First-principles data

Task: estimate the scalar-relativistic r²SCAN result for an isolated pair of neutral C and Ga atoms (lowest electronic state found).
Answer: highest occupied molecular orbital energy at a separation of 0.9 Å -6.88 eV, highest occupied molecular orbital energy at a separation of 1 Å -7.06 eV, highest occupied molecular orbital energy at a separation of 1.1 Å -6.80 eV, highest occupied molecular orbital energy at a separation of 1.2 Å -6.43 eV, highest occupied molecular orbital energy at a separation of 1.3 Å -6.06 eV and highest occupied molecular orbital energy at a separation of 1.4 Å -5.72 eV

Task: estimate the scalar-relativistic r²SCAN result for a neutral Rh atom interacting with a neutral I atom in vacuum (best candidate found for the electronic ground state).
Answer: highest occupied molecular orbital energy at a separation of 0.8 Å -5.35 eV, highest occupied molecular orbital energy at a separation of 0.9 Å -5.17 eV, highest occupied molecular orbital energy at a separation of 1 Å -5.56 eV, highest occupied molecular orbital energy at a separation of 1.1 Å -5.79 eV, highest occupied molecular orbital energy at a separation of 1.2 Å -5.22 eV and highest occupied molecular orbital energy at a separation of 1.3 Å -4.80 eV

Q: What does scalar-relativistic r²SCAN give for a neutral Kr atom interacting with a neutral I atom in vacuum (best candidate found for the electronic ground state)?
A: The highest occupied molecular orbital energy at a separation of 1.3 Å is -2.46 eV, the highest occupied molecular orbital energy at a separation of 1.4 Å is -2.42 eV, the highest occupied molecular orbital energy at a separation of 1.5 Å is -2.39 eV, the highest occupied molecular orbital energy at a separation of 1.6 Å is -2.37 eV, the highest occupied molecular orbital energy at a separation of 1.8 Å is -2.40 eV and the highest occupied molecular orbital energy at a separation of 2 Å is -3.17 eV.

Q: What does scalar-relativistic r²SCAN give for a neutral C atom interacting with a neutral Zr atom in vacuum (best candidate found for the electronic ground state)?
A: The highest occupied molecular orbital energy at a separation of 1.5 Å is -3.72 eV.

Task: estimate the scalar-relativistic r²SCAN result for a neutral Mg atom interacting with a neutral Sb atom in vacuum (best candidate found for the electronic ground state).
Answer: highest occupied molecular orbital energy at a separation of 2 Å -4.58 eV, highest occupied molecular orbital energy at a separation of 2.2 Å -4.32 eV, highest occupied molecular orbital energy at a separation of 2.4 Å -4.12 eV and highest occupied molecular orbital energy at a separation of 2.6 Å -4.14 eV

Task: estimate the scalar-relativistic r²SCAN result for a neutral H atom interacting with a neutral Co atom in vacuum (best candidate found for the electronic ground state).
Answer: highest occupied molecular orbital energy at a separation of 0.05 Å -4.14 eV, highest occupied molecular orbital energy at a separation of 0.07 Å -4.32 eV, highest occupied molecular orbital energy at a separation of 0.1 Å -4.23 eV, highest occupied molecular orbital energy at a separation of 0.125 Å -3.91 eV, highest occupied molecular orbital energy at a separation of 0.15 Å -3.65 eV and highest occupied molecular orbital energy at a separation of 0.2 Å -3.33 eV

Task: estimate the scalar-relativistic r²SCAN result for an isolated pair of neutral Fe and Tc atoms (lowest electronic state found).
Answer: highest occupied molecular orbital energy at a separation of 1.2 Å -3.70 eV, highest occupied molecular orbital energy at a separation of 1.3 Å -3.75 eV, highest occupied molecular orbital energy at a separation of 1.4 Å -2.55 eV, highest occupied molecular orbital energy at a separation of 1.5 Å -2.74 eV, highest occupied molecular orbital energy at a separation of 1.6 Å -3.30 eV and highest occupied molecular orbital energy at a separation of 1.8 Å -3.89 eV

Task: estimate the scalar-relativistic r²SCAN result for a neutral O atom interacting with a neutral Ne atom in vacuum (best candidate found for the electronic ground state).
Answer: highest occupied molecular orbital energy at a separation of 0.07 Å -9.78 eV, highest occupied molecular orbital energy at a separation of 0.1 Å -9.44 eV, highest occupied molecular orbital energy at a separation of 0.125 Å -9.32 eV, highest occupied molecular orbital energy at a separation of 0.15 Å -9.25 eV, highest occupied molecular orbital energy at a separation of 0.2 Å -7.61 eV and highest occupied molecular orbital energy at a separation of 0.25 Å -5.76 eV

Q: What does scalar-relativistic r²SCAN give for a neutral Zn atom interacting with a neutral As atom in vacuum (best candidate found for the electronic ground state)?
A: The highest occupied molecular orbital energy at a separation of 0.6 Å is -2.10 eV, the highest occupied molecular orbital energy at a separation of 0.7 Å is -2.07 eV, the highest occupied molecular orbital energy at a separation of 0.8 Å is -6.48 eV, the highest occupied molecular orbital energy at a separation of 0.9 Å is -6.97 eV, the highest occupied molecular orbital energy at a separation of 1 Å is -6.55 eV and the highest occupied molecular orbital energy at a separation of 1.1 Å is -6.47 eV.

Q: What does scalar-relativistic r²SCAN give for a neutral Ti atom interacting with a neutral Ag atom in vacuum (best candidate found for the electronic ground state)?
A: The highest occupied molecular orbital energy at a separation of 0.25 Å is -1.88 eV, the highest occupied molecular orbital energy at a separation of 0.3 Å is -3.69 eV, the highest occupied molecular orbital energy at a separation of 0.35 Å is -3.44 eV, the highest occupied molecular orbital energy at a separation of 0.4 Å is -3.19 eV, the highest occupied molecular orbital energy at a separation of 0.45 Å is -3.00 eV and the highest occupied molecular orbital energy at a separation of 0.5 Å is -2.68 eV.

Task: estimate the scalar-relativistic r²SCAN result for a neutral Cs atom interacting with a neutral Pb atom in vacuum (best candidate found for the electronic ground state).
Answer: highest occupied molecular orbital energy at a separation of 2.6 Å -2.71 eV, highest occupied molecular orbital energy at a separation of 2.8 Å -2.90 eV and highest occupied molecular orbital energy at a separation of 3 Å -3.04 eV

Q: What does scalar-relativistic r²SCAN give for a neutral N atom interacting with a neutral Ne atom in vacuum (best candidate found for the electronic ground state)?
A: The highest occupied molecular orbital energy at a separation of 0.07 Å is -7.67 eV, the highest occupied molecular orbital energy at a separation of 0.1 Å is -7.33 eV, the highest occupied molecular orbital energy at a separation of 0.125 Å is -7.22 eV, the highest occupied molecular orbital energy at a separation of 0.15 Å is -7.17 eV, the highest occupied molecular orbital energy at a separation of 0.2 Å is -7.06 eV and the highest occupied molecular orbital energy at a separation of 0.25 Å is -5.46 eV.